First-principles data

cubic Cu4PdZr (#216) by DFT (PBEsol) → lowest zone-center optical phonon frequency (negative if imaginary) 110.3 cm⁻¹
tetragonal TiHf3C4 (#139) by DFT (PBEsol) → lowest zone-center optical phonon frequency (negative if imaginary) 165.3 cm⁻¹, phonon contribution to the basal-plane electrical resistivity at 300 K 17.59 uOhm cm, phonon resistivity ρph parallel to c at T = 300 K 15.62 uOhm cm, electron-phonon interaction constant lambda 0.206, electron MFP at 300 K 18.47 nm